Calculations on Rh5Bi8 (1-10) in P-1, no. 2 with r²SCAN+rVV10 yield a surface energy γ of 0.8 J/m2.